compound, symmetry, system, method, result
TaIrCoAl, "R3m, #160", -, r2SCAN, largest atomic spin magnetic moment 1.661 μ_B
BaLa2Co, R3m, -, PET-OMat-S (machine-learned potential), C44 10.52 GPa; Poisson's ratio (Voigt–Reuss–Hill average) 0.267; polycrystalline P-wave velocity 2.473 km s⁻¹; isotropic aggregate VS 1.395 km s⁻¹; elastic Debye temperature θD 138.1 K
MgPbBr₄, "P2/m, #10", "2D sheet, 1L", rVV10, electron affinity 3.87 eV
HfS₃, "P2₁/m, #11", "Ru_S (site 2 of 3), Ru doping level: 8.33%", rVV10, net spin magnetization integrated over the cell 2 μ_B; largest atomic spin magnetic moment 1.128 μ_B